Simulation summary

According to MS-PBEl, Al2Pd7Sr3 (R-3m) (remark: doubtful: it includes the strain energy of another functional's geometry) has a formation energy of -0.75 eV/atom. According to DFT (PBEsol), As4Ba3Si2 (C2/c) has a formation energy of -0.83 eV/atom. According to r2SCAN meta-GGA, Cu6LuO8 (Fm-3m) has a formation energy of -1.23 eV/atom. According to DFT (PBEsol), FeRuSc10 (P-1) has a formation energy of -0.13 eV/atom. According to PET-OMAD-S (machine-learned potential), BaHfN4W (P21/m) has a formation energy of -1.05 eV/atom. According to DFT (PBEsol), PdSrTe (I41md) has a formation energy of -1.12 eV/atom. At the MS2 level, CdHg5S2Se2Te2 (C2) (remark: doubtful: it includes the strain energy of another functional's geometry) shows a formation energy of -0.21 eV/atom. At the HSE06 hybrid DFT level, BeCdHgTe3 (Cm) shows a formation energy of -0.42 eV/atom. At the r2SCAN meta-GGA level, Ni2Pt3Sc (Cmmm) shows a formation energy of -0.55 eV/atom. At the DFT (PBEsol) level, Cs3O4Ta (I-42m) shows a formation energy of -2.24 eV/atom. At the HSE06 hybrid DFT level, ordered Mg0.5Zn0.5Zr2 (P4/mmm) (remark: doubtful: it includes the strain energy of another functional's geometry) shows a formation energy of -0.06 eV/atom. At the DFT-LDA level, Mo2NbPt2Si6 (Cm) (remark: doubtful: it includes the strain energy of another functional's geometry) shows a formation energy of -0.41 eV/atom. According to rev-vdW-DF2, W2IrRh5 (Amm2) (remark: doubtful: it includes the strain energy of another functional's geometry) has a formation energy of -0.31 eV/atom. According to DFT (PBEsol), Al2LiSc2 (P4/mbm) has a formation energy of -0.24 eV/atom. At the AM05 level, Ag2AlGaS2Te2 (C2) shows a formation energy of -0.38 eV/atom. According to r2SCAN+D4, Ga3In3STe5 (Cm) (remark: doubtful: it includes the strain energy of another functional's geometry) has a formation energy of -0.46 eV/atom.